Calculated properties

We ran AM05 on Ca2MnSbO6 (C2/m) (remark: not the ground state) and found that its calculated gap between filled and empty levels is 0.202 eV.